Calculated properties

Y2GeC (R-3m) / DFT (PBEsol) / N(E) within ~0.2 eV of E_F 0.357 states/eV per atom / mean carrier speed at the Fermi energy 5.108 10⁵ m/s / shear modulus (VRH average) 52.58 GPa / VRH Young's modulus 131.0 GPa / elastic modulus C11 168.7 GPa / elastic modulus C12 51.58 GPa
La7Al (Fm-3m) / mBEEF / N(E) within ~0.2 eV of E_F 1.247 states/eV per atom
Zr3Ir2In3 (P-62m) / mBEEF / N(E) within ~0.2 eV of E_F 0.339 states/eV per atom
ordered HfS0.5SeTe0.5 (P3m1) / optB88-vdW / N(E) within ~0.2 eV of E_F 0.209 states/eV per atom
Nb3Ru4Mo (P4/mmm), on the lattice of Nb3W4Mo / MGGAC / N(E) within ~0.2 eV of E_F 1.497 states/eV per atom
ordered Nb0.5Ta0.5W2 (Cmmm) / optB86b-vdW / N(E) within ~0.2 eV of E_F 0.394 states/eV per atom
TaNi5 (F-43m), +1.2% uniaxial strain along [111] / r2SCAN+rVV10 / N(E) within ~0.2 eV of E_F 0.707 states/eV per atom
Ta5Ru (P4/mmm) / hybrid DFT (HSE06) / N(E) within ~0.2 eV of E_F 0.566 states/eV per atom
Pt2CuAu (I4/mmm), fixed Pt2CuZn cell / hybrid DFT (HSE06) / N(E) within ~0.2 eV of E_F 0.603 states/eV per atom / mean carrier speed at the Fermi energy 4.852 10⁵ m/s
Mg2ScPd2 (C2/m), +1.6% uniaxial strain along [001] / MS-B86bl / N(E) within ~0.2 eV of E_F 0.485 states/eV per atom / strain energy per atom 0.254 meV per atom / uniaxial normal stress (compression negative) 0.009 GPa
CrAu5 (P4/mmm) / DFT (r2SCAN) (remark: not the ground state) / N(E) within ~0.2 eV of E_F 0.443 states/eV per atom / spin polarization around the Fermi energy 23.76 % / largest atomic spin magnetic moment 3.788 μB
BaAs2 (P2_1/m) / LDA (VWN) / N(E) within ~0.2 eV of E_F 0.173 states/eV per atom